Simulation summary

- a-InGaZnO (In:Ga:Zn = 3:1:1), O atom (bonded to 3 In and 1 Ga; 3.12 Å from the defect) at interstitial H (charge +1; as a hydroxyl; nearest metals In at 2.6 Å, In at 2.6 Å, In at 2.8 Å, In at 2.9 Å and In at 3.1 Å): LAK on r²SCAN geometries (remark: such values missed their lab check; a learned potential made the glass) C_Q (e²qQ/h) of ¹⁷O -2.90 MHz
- amorphous oxide of In and Ga in the atomic ratio 2:1, O atom (bonded to 3 In and 1 Ga; 2.09 Å from the defect) at interstitial H (charge -1; as a hydroxyl; nearest metals In at 2.4 Å, In at 2.5 Å, In at 2.6 Å, Ga at 2.8 Å and In at 3.1 Å): HSE06 on r²SCAN geometries (remark: such values missed their lab check; a learned potential made the glass; the structure isn't a minimum in HSE06; it may ionize in a larger cell; metals trap two of the electrons, and in HSE06 such forms are almost never as stable as charge +1) C_Q (e²qQ/h) of ¹⁷O 3.52 MHz
- a-InGaZnO (In:Ga:Zn = 5:1:3), O atom (bonded to 2 In and 2 Zn; 2.51 Å from the defect) at interstitial H (charge +1; as a hydroxyl; nearest metals Ga at 2.4 Å, Zn at 2.5 Å, Zn at 2.6 Å, Zn at 3.1 Å and Ga at 3.2 Å): LAK on r²SCAN geometries (remark: such values missed their lab check; a learned potential made the glass; includes a lasting rearrangement of the glass; the sign means little, as η is near 1) C_Q (e²qQ/h) of ¹⁷O -1.24 MHz
- InGaZnO4 in a low-density amorphous state at 5.24 g/cm³, O atom (bonded to 3 In and 1 Ga at 1.84 to 2.54 Å), defect-free, quenched sample 8: LAK on r²SCAN geometries (remark: such values missed their lab check; a learned potential made the glass) C_Q (e²qQ/h) of ¹⁷O -2.43 MHz
- amorphous In-Ga-Zn oxide (In:Ga:Zn = 1:1:2), O atom (bonded to 4 Zn at 1.93 to 2.08 Å), defect-free, quenched sample 5: r²SCAN with semicore states (remark: such values missed their lab check; a learned potential made the glass) C_Q (e²qQ/h) of ¹⁷O 1.69 MHz
- a-InGaZnO (In:Ga:Zn = 4:1:1), O atom (bonded to 4 In; 3.39 Å from the defect) at an O vacancy holding one H (charge +1; as H on metal; the missing O was bonded to 1 In and 2 Ga; nearest metals Ga at 1.8 Å, In at 2.3 Å, Ga at 2.7 Å, In at 3.6 Å and In at 3.6 Å): HSE06 on r²SCAN geometries (remark: such values missed their lab check; a learned potential made the glass) C_Q (e²qQ/h) of ¹⁷O -3.56 MHz
- amorphous oxide of In and Zn in the atomic ratio 1:3, O atom (bonded to 1 In and 3 Zn at 2.02 to 2.17 Å) (the lower in coupling of 2 such), defect-free, quenched sample 4: r²SCAN with semicore states (remark: such values missed their lab check; a learned potential made the glass) C_Q (e²qQ/h) of ¹⁷O -0.56 MHz
- amorphous oxide of Ga and Zn in the atomic ratio 1:2, O atom (bonded to 3 Zn; 2.86 Å from the defect) at interstitial H (charge -1; as H on metal; nearest metals Zn at 1.7 Å, Zn at 1.7 Å, Zn at 2.8 Å, Ga at 2.8 Å and Zn at 3.1 Å): r2SCAN (remark: such values missed their lab check; a learned potential made the glass; usually not the lowest form at this charge) C_Q (e²qQ/h) of ¹⁷O 4.94 MHz, EFG asymmetry parameter η 0.33
- a-InGaZnO (In:Ga:Zn = 10:1:1), O atom (bonded to 3 In and 1 Zn; 3.22 Å from the defect) at an O vacancy (charge +2; the missing O was bonded to 2 In and 1 Zn; nearest metals In at 2.1 Å, Zn at 2.2 Å, In at 2.6 Å, In at 3.3 Å and In at 3.4 Å): HSE06 on r²SCAN geometries (remark: such values missed their lab check; a learned potential made the glass) C_Q (e²qQ/h) of ¹⁷O 2.84 MHz
- a-InGaZnO (In:Ga:Zn = 2:1:3), O atom (bonded to 1 In and 3 Zn; 2.84 Å from the defect) at an O vacancy (charge +2; the missing O was bonded to 1 In, 1 Ga and 2 Zn; nearest metals Zn at 1.8 Å, In at 2.1 Å, Zn at 2.5 Å, Ga at 2.7 Å and Zn at 3.1 Å): r2SCAN (remark: such values missed their lab check; a learned potential made the glass; includes a lasting rearrangement of the glass) C_Q (e²qQ/h) of ¹⁷O -4.10 MHz, EFG asymmetry parameter η 0.58
- amorphous In2O3, O atom (bonded to 4 In at 2.08 to 2.34 Å), defect-free, quenched sample 4: LAK on r²SCAN geometries (remark: such values missed their lab check; a learned potential made the glass) C_Q (e²qQ/h) of ¹⁷O 2.69 MHz
- a-InGaZnO (In:Ga:Zn = 2:1:1), O atom (bonded to 1 In and 3 Zn; 3.54 Å from the defect) at interstitial H (charge +1; as a hydroxyl; nearest metals Zn at 2.3 Å, In at 2.6 Å, In at 2.7 Å, In at 2.9 Å and In at 2.9 Å): r2SCAN (remark: such values missed their lab check; a learned potential made the glass) C_Q (e²qQ/h) of ¹⁷O 3.76 MHz, EFG asymmetry parameter η 0.48
- a-InGaZnO (In:Ga:Zn = 1:1:4), O atom (bonded to 1 Ga and 3 Zn; 3.56 Å from the defect) at interstitial H (charge +1; as a hydroxyl; nearest metals Ga at 2.5 Å, Zn at 2.5 Å, Zn at 2.5 Å, Zn at 2.6 Å and Zn at 2.9 Å): HSE06 on r²SCAN geometries (remark: such values missed their lab check; a learned potential made the glass) C_Q (e²qQ/h) of ¹⁷O -3.34 MHz
- a-InGaZnO (In:Ga:Zn = 3:1:2), O atom (bonded to 3 In and 1 Ga at 1.94 to 2.29 Å), defect-free, quenched sample 6: LAK on r²SCAN geometries (remark: such values missed their lab check; a learned potential made the glass) C_Q (e²qQ/h) of ¹⁷O 2.10 MHz
- amorphous In-Ga oxide (In:Ga = 3:1), O atom (bonded to 4 In; 3.48 Å from the defect) at interstitial H (charge +1; as a hydroxyl; nearest metals In at 2.7 Å, In at 2.8 Å, In at 2.8 Å, Ga at 3.0 Å and In at 3.2 Å): r2SCAN (remark: such values missed their lab check; a learned potential made the glass; includes a lasting rearrangement of the glass) C_Q (e²qQ/h) of ¹⁷O 2.58 MHz, EFG asymmetry parameter η 0.44
- amorphous oxide of In and Ga in the atomic ratio 1:2, O atom (bonded to 3 Ga at 1.82 to 2.03 Å), defect-free, quenched sample 1: LAK on r²SCAN geometries (remark: such values missed their lab check; a learned potential made the glass) C_Q (e²qQ/h) of ¹⁷O 4.90 MHz
- amorphous In-Ga oxide (In:Ga = 1:1), O atom (bonded to 2 In and 1 Ga; 3.29 Å from the defect) at an O vacancy holding two H (charge +2; as one H on metal and a hydroxyl; the missing O was bonded to 2 In and 1 Ga; nearest metals Ga at 1.9 Å, In at 2.3 Å, In at 2.3 Å, Ga at 3.6 Å and In at 3.7 Å): r2SCAN (remark: such values missed their lab check; a learned potential made the glass) C_Q (e²qQ/h) of ¹⁷O 3.85 MHz, EFG asymmetry parameter η 0.54
- a-InGaZnO (In:Ga:Zn = 1:3:2), O atom (bonded to 1 In, 1 Ga and 1 Zn; 3.36 Å from the defect) at interstitial H (charge -1; as H on metal; nearest metals Zn at 1.8 Å, In at 1.8 Å, Ga at 2.6 Å, Zn at 2.9 Å and Zn at 3.0 Å): r2SCAN (remark: such values missed their lab check; a learned potential made the glass; usually not the lowest form at this charge) C_Q (e²qQ/h) of ¹⁷O 5.74 MHz, EFG asymmetry parameter η 0.47
- amorphous oxide of Ga and Zn in the atomic ratio 1:5, O atom (bonded to 1 Ga and 3 Zn; 3.85 Å from the defect) at an O vacancy (charge 0; the missing O was bonded to 1 Ga and 2 Zn; nearest metals Ga at 1.6 Å, Zn at 1.7 Å, Zn at 2.4 Å, Zn at 2.8 Å and Zn at 2.8 Å): HSE06 on r²SCAN geometries (remark: such values missed their lab check; a learned potential made the glass) C_Q (e²qQ/h) of ¹⁷O -3.17 MHz
- a-InGaZnO (In:Ga:Zn = 2:2:1), O atom (bonded to 1 In, 1 Ga and 1 Zn; 3.90 Å from the defect) at interstitial H (charge +1; as a hydroxyl; nearest metals In at 2.3 Å, In at 2.6 Å, In at 2.7 Å, In at 2.7 Å and Ga at 3.0 Å): LAK on r²SCAN geometries (remark: such values missed their lab check; a learned potential made the glass; includes a lasting rearrangement of the glass) C_Q (e²qQ/h) of ¹⁷O 3.73 MHz
- a-InGaZnO (In:Ga:Zn = 2:1:2), O atom (bonded to 3 In and 1 Zn; 2.68 Å from the defect) at interstitial H (charge -1; as H on metal; nearest metals In at 1.9 Å, In at 2.0 Å, Zn at 3.1 Å, Zn at 3.2 Å and In at 3.3 Å): r2SCAN (remark: such values missed their lab check; a learned potential made the glass; the structure isn't a minimum in HSE06; usually not the lowest form at this charge) C_Q (e²qQ/h) of ¹⁷O 3.91 MHz, EFG asymmetry parameter η 0.10
- amorphous oxide of Ga and Zn in the atomic ratio 1:1, O atom (bonded to 1 Ga and 3 Zn at 1.86 to 2.19 Å), defect-free, quenched sample 2: LAK on r²SCAN geometries (remark: such values missed their lab check; a learned potential made the glass) C_Q (e²qQ/h) of ¹⁷O 2.64 MHz
- amorphous oxide of In and Zn in the atomic ratio 1:1, O atom (bonded to 3 In and 1 Zn; 2.99 Å from the defect) at an O vacancy (charge +2; the missing O was bonded to 2 In and 2 Zn; nearest metals Zn at 2.3 Å, In at 2.5 Å, In at 2.7 Å, Zn at 3.1 Å and Zn at 3.2 Å): HSE06 on r²SCAN geometries (remark: such values missed their lab check; a learned potential made the glass) C_Q (e²qQ/h) of ¹⁷O -2.40 MHz
- amorphous Ga2O3, O atom (of a hydroxyl; neighbours Ga at 1.95 Å (which has 5 O), Ga at 1.96 Å (5 O); H at 0.975 Å; 0.98 Å from the defect) at interstitial H (charge +1; as a hydroxyl; nearest metals Ga at 2.3 Å, Ga at 2.4 Å, Ga at 2.5 Å, Ga at 2.7 Å and Ga at 3.1 Å): HSE06 on r²SCAN geometries (remark: such values missed their lab check; a learned potential made the glass) C_Q (e²qQ/h) of ¹⁷O -5.73 MHz, EFG asymmetry parameter η 0.83